First-principles data

compound; symmetry; case; theory; remark; result
elementary step CCN* + * → C2* + N* on CoSi2(111) with Si termination; -; -; rev-vdW-DF2; the surface itself rearranges; "breaking C-N bond distance at the TS 1.99 Å; ν_imag of the transition state (magnitude, slab frozen) 341 cm-1; net Bader charge of the adsorbate at the transition state -3.53 e; E_ZPE(TS) − E_ZPE(IS) -0.06 eV"
otherwise H-covered Si(001)-2×1; -; band of the scissor of SiH2 bonded to Cl and Ge (one mode per cell) at the reacting site after the step SiH2Cl2(g) → SiH2Cl* + Cl* (at the two atoms of one dimer (bare Si and bare Ge)), 2.4 nm² cell; DFT-PBEsol; "not checked against measurements; the product may have lower forms"; infrared band strength per cell for out-of-plane polarisation 0.8 km/mol
the gas-phase dissociation Ru(OH)2 → Ru(OH) + OH; -; -; ωB97M-V//ωB97X-D3(BJ); not checked against measurements; dissociation energy at 0 K 3.87 eV
gaseous Hf(EtCp)(NMe2); -; name: (dimethylamido)(ethylcyclopentadienyl)hafnium; binary-encounter-Bethe (BEB) theory on Hartree-Fock orbitals with an ωB97M-V threshold; "not checked against measurements; Hartree-Fock's electronic state may differ from DFT's; spin-contaminated"; "peak total electron-impact ionisation cross-section 29.6 Å²; electron energy at the ionization cross section maximum 70 eV"
gaseous CoI2⁻; -; triplet, anion of: cobalt diiodide; ωB97X-D3(BJ); -; ZPVE 0.035 eV
pristine NiSi(010) in the Pnma setting with b as the smallest lattice parameter; -; "Cl atom (bonded to Si of the surface; one of 2 alike) of reacted WCl6 (split into Cl4W (on Ni and Si) and 2 × Cl (on Si)), areal coverage of 0.89 per square nanometer"; PBEsol ΔSCF on r2SCAN+rVV10 geometries; "not checked against measurements; the thin slab distorts; the surface is metastable, as it has a lower form; other products may be lower"; chemical shift of the chlorine 2p3/2 binding energy relative to chlorine bonded to tungsten in WCl6 vapour, corrected by adding the work function of the adsorbate-free surface -2.39 eV
N dangling bond (backed by two Si) with O in place of the N near the interface of Si3N4 on Si(001); -; 0.6 Å from interface 2 on the amorphous Si3N4 side; HISS; "one site in one model; shallow levels aren't counted"; defect charge stable across the Si bandgap 0.00 e
alpha-quartz SiO2; No. 154; H_i-As_Si complex, total magnetic moment 0 μB for q = 0 and 1 μB for q = -1; HISS; "it has rearranged away from the named sites; one charge is never the lowest (negative U); from an extrapolated curve; such values missed their lab check"; E_rel (q = -1, from the q = 0 geometry) 2.67 eV
O(2×1)/Mo(110) with threefold-hollow adsorption at θ_O = 0.5; -; O atom (bonded to C, and to 2 Mo of the surface) of intact adsorbed acetic acid, areal coverage of 0.89 per square nanometer; r2SCAN ΔSCF on r2SCAN+rVV10 geometries; -; binding energy of the O 1s photoemission line (zero at the Fermi level, calibrated using one measured line) 532.94 eV
gaseous TiMe3; -; name: trimethyltitanium; r2SCAN-D4//ωB97X-D3(BJ); not checked against measurements; "IE_v 7.14 eV; IP_ad 6.77 eV; E(neutral) − E(anion) with both at the neutral equilibrium geometry 0.21 eV"
amorphous In-Ga mixed oxide with a molar In-to-Ga ratio of 3:1; -; "Ga atom (bonded to 5 O; to 4 O without the defect; 3.59 Å from the defect) at an O vacancy holding one H (charge -1; as H on metal; the missing O was bonded to 2 In and 1 Ga; nearest metals In at 2.0 Å, In at 2.0 Å, In at 3.4 Å, In at 3.4 Å and In at 3.5 Å)"; DFT (r2SCAN); "not checked against measurements; a learned potential made the glass; metals trap two of the electrons, and in HSE06 such forms are almost never as stable as charge +1; without the cell's charged background, about 0.2 eV higher per unit of positive charge; with the core hole its sign may differ"; "initial-state contribution to the Ga 1s binding energy shift from the average over Ga atoms in the defect-free film -0.30 eV; initial-state Ga 1s core-level shift (CLS) from the same atom's binding energy in the pristine structure -0.33 eV"
cubic diamond (C); -; Ag_C, charge-state-specific ground-state geometry; DD-r2SCAN; the spin is unsure; "ε(0/-) − E_v 3.58 eV; pressure coefficient of the (0/-1) charge transition level with respect to the valence band edge 3 meV/GPa; pressure dependence of the (0/-1) level depth below E_C, d(E_C − E_T)/dP 2 meV/GPa"
HfZrO4; Pc; F on O's site, polar orthorhombic phase, Hf and Zr in alternate (001) planes, charge +1, on the O site with 2 Hf at 2.04 to 2.13 Å and 1 Zr at 2.17 Å, atom: Hf with 6 O at 2.09 to 2.21 Å and 1 F at 2.14 Å, 2.1 Å from the defect; PBEsol ΔSCF on r2SCAN geometries; "such values missed their lab check, which had only other elements; the frozen core may make Hf's shifts 10 to 20% too large"; Hf 4f core-level binding energy shift from the defect-free crystal 0.40 eV
splitting of CH3CH* into CH3* and CH* on the C54-TiSi2(111) surface with silicon as the outermost layer; -; -; r2SCAN+rVV10//rev-vdW-DF2; not checked against measurements; ΔE_rxn (species adsorbed separately) -0.18 eV
gaseous Ni(OMe); -; name: methoxonickel; ωB97M-V without VV10//ωB97X-D3(BJ); not checked against measurements; mean electronic polarisability at zero frequency 7.96 Å3
F at the Ir/TiN coincidence phase boundary with (111) planes facing each other and Ti-terminated TiN; -; area per solute 1.02 nm², supercell with 16:13 surface cells, rotation angle 13.9°, in-plane strains in TiN of 0.8% and 0.8%; RPBE; "the same calculation in r2SCAN missed its lab check; an idealized interface, with no sites tried inside the TiN; the conductor would break within itself first"; Rice-Wang change in cleavage work per impurity atom (negative when embrittling), impurity left on the TiN side of the cleaved interface -4.42 eV
IrCl(CO)2 + NH3 → IrH(NH2)Cl(CO)2 (gas phase, oxidative addition); -; -; transition-state theory with Eckart tunneling on PW6B95-D3(BJ)//ωB97X-D3(BJ); "the same calculation in ωB97M-V missed its lab check on rates; may be far slower at low pressure; the pair may be trapped as a complex"; "log10 of the high-pressure-limit rate constant (cm³ molecule⁻¹ s⁻¹) at 100 °C -17.0; log10 of the high-pressure-limit rate constant (cm³ molecule⁻¹ s⁻¹) at 200 °C -16.3; log10 of the high-pressure-limit rate constant (cm³ molecule⁻¹ s⁻¹) at 300 °C -15.8; log10 of the high-pressure-limit rate constant (cm³ molecule⁻¹ s⁻¹) at 400 °C -15.5"
hexagonal WSe2 (2H, P63/mmc) with 6.25% N occupancy of the Se site (2.0×10²¹ N atoms/cm³); -; neutral dopants periodically arranged in the layered bulk, cell fixed to the undoped r2SCAN+rVV10 one, spin-orbit interaction omitted; LAK on r2SCAN+rVV10 geometries; "not checked against measurements; its carriers are neither clearly free nor bound"; "host-core-aligned shift of the conduction band minimum (CBM) with doping 0.157 eV; CBM spectral weight 84 %; N share of the CB edge 0.6 %"
gaseous WI3; -; name: tungsten triiodide; r2SCAN-D4//ωB97X-D3(BJ); not checked against measurements; "IE_v 7.46 eV; AEA 2.26 eV"
a-Ta2O5 with a surface OH coverage of 4.7 per nm²; -; "reaction SiMe2(NMe2)2 → SiC6H18N2(H)* (in which the surface's O-H bond parts, with what it took from the surface in brackets; SiMe2(NMe2)2 = bis(dimethylamino)dimethylsilane), 1.27 nm² supercell"; r2SCAN+rVV10; "not checked against measurements; one patch of a glass that a learned potential made; the slab has a lower form"; reaction energy before product desorption, relative to the separated reactants -1.58 eV
Al adatom on porous free-standing graphene lacking one six-atom ring, the 6 dangling-bond edge atoms each capped by one H; -; at the top of the penetration barrier; r2SCAN+rVV10; -; "perpendicular distance from the mid-plane of the sheet 0.01 Å; electrons lost by Al according to Bader charge analysis 1.53 e; Hirshfeld spin moment of Al 0.56 μ_B; total spin magnetic moment 1 μ_B; shortest Al–C distance d_min 1.97 Å; energy cost of deforming the sheet 3.56 eV"
diamond-cubic Ge; Fd-3m; Li on Ge's site, charge -1, 2 unpaired electrons, no free-carrier scattering; PBEsol (partly with r2SCAN force constants) + T-matrix and Boltzmann transport; "the same calculation in r2SCAN missed its lab check on dopants that give free carriers; leaves out scattering by the defect's spin or reorientation; rough, as its electronic state depends on the k-points; the host's gap nearly or wholly closes in this functional; rough, as an atom is too loosely held to be harmonic"; "phonon thermal conductivity at room temperature and a defect density of 1 × 10¹⁷ cm⁻³ 49.6 W/m·K; phonon heat conductivity for 1 × 10¹⁸ defects per cubic centimetre at room temperature 47.5 W/m·K; lattice heat conductivity for 1 × 10¹⁹ defects per cubic centimeter at room temperature 37.6 W/m·K; lattice thermal conductivity at room temperature for a defect concentration of 1 × 10²⁰ cm⁻³ 18.9 W/m·K"
interstitial O in amorphous In-Zn oxide (In:Zn = 2:1); -; at a site where it rests at charge 0 as a peroxide ion, with O bonded to Zn at 2.03 Å, In at 2.18 Å, Zn at 2.44 Å, and O bonded to Zn at 2.09 Å, In at 2.28 Å, In at 2.56 Å, Fermi level at the conduction band minimum, against ½O2; DD-PBE0; "a learned potential made the glass; not checked against measurements, and a related check on crystals missed; one site in one model"; "E^f (q = 0) 0.66 eV; E^f (q = -2) -0.60 eV"
CuAu-ordered GaAlAs2; No. 115; Mo_Ga, chemically ordered alloy; hybrid DFT (HSE06); -; "highest stable defect charge state 1 e; lowest stable charge state -1 e"
1st TS of Sn-O scission in SnO2 wet etching (etchant H3PO4, water solvent, cluster model Sn(OH)3-OSn(OH)3); -; "3 further explicit waters, etchant at 1 mol/L, a path on which the metal first binds the new group; at this point: Sn-O forms and H transfer"; B3LYP-D4/C-PCM; -; "Sn–O_LG distance (LG: leaving group) 2.208 Å; absolute value of the imaginary frequency 60 cm-1; length of the partially formed Sn-O bond 2.995 Å; angle between the forming bond and the leaving-group bond 62 degrees"
HfO2 (polar orthorhombic Pca2₁) doped with Eu on 6.25% of the cation sublattice and charge-balanced by vacancies on 1.56% of O sites; -; zero stress, one Hf30Eu2O63 special quasirandom structure (SQS); r2SCAN+rVV10; -; "⟨ε^S⟩, static relative permittivity 21.3; static k value along the long a-axis at fixed strain 18.9; ε_22(0), electronic plus ionic, at fixed strain 22.6; low-frequency dielectric constant along [001], the polar axis, at constant strain 22.5"
La-substituted wurtzite Al0.75Sc0.25N (16.7% cation-site substitution); -; (0001) epitaxial film, -3% biaxial strain, alloy modeled by one Al28Sc12La8N48 SQS, polarization reversal of 48 formula units along the lowest path found without constraints; HSE06 on r2SCAN+rVV10 geometries; the saddle is unconfirmed; calculated band gap (at the transition state) 3.2 eV
zinc-blende InP; -; F_i, Δμ_i = 0 for all elements, relative to the elemental phases; hybrid DFT (HSE06); "a lower state may be missing; not checked against measurements"; "energy of defect formation with the Fermi level at the gap centre -2.12 eV; ground-state defect charge for E_F − E_V = E_g/2 -1 e; formation energy E_f of the defect with charge +1 for a Fermi level at the top of the valence band -2.04 eV; formation energy E_f of the defect with charge -1 for a Fermi level at the top of the valence band -1.42 eV"
amorphous InGaZnO4 of low density (5.53 g/cm³); -; In atom (bonded to 5 O at 2.01 to 2.21 Å), defect-free, quenched sample 7; LAK on r2SCAN geometries; "such values missed their lab check, which had only other elements; a learned potential made the glass"; ¹¹⁵In nuclear quadrupole coupling constant (C_Q) 95 MHz
bond scission of adsorbed HCOO that gives HCO* and O* on ruthenium (10-15); -; -; optB88-vdW//rev-vdW-DF2; "the same calculation in rev-vdW-DF2 missed its lab check; a much lower path may exist"; energy barrier for the surface reaction from the adsorbed initial state 1.22 eV
O vacancy near where SiO2 meets the (1-100) face of 4H-SiC; -; 1.2 Å from interface 2 in a-SiO2, coordinated by 2 Si; hybrid DFT (HSE06); "one site in one model; this method missed its lab check"; defect effective U parameter centered on charge state +1 -0.16 eV
free-standing (101) slab of polar orthorhombic (Pca21) HfO2 with 8 cation layers; -; polarization along c, 1 Cl⁻ adsorbed on the positive surface and 1 H⁺ on the negative surface per 36 Å² cell; r2SCAN+rVV10; not checked against measurements; relaxation of the metal-layer spacing d_7,8 compared with the bulk crystal (first layer on the positive side of the polarization) -11.0 %